{"compound": "argon", "space_group": "Pm-3n", "system": "at p = 1.5 GPa", "method": "rVV10", "volume per atom [Å3/atom]": 30.2}
{"compound": "half-Heusler lithium zinc arsenide", "space_group": "F-43m", "method": "DFT-PBEsol", "volume per atom [Å3/atom]": 17.0}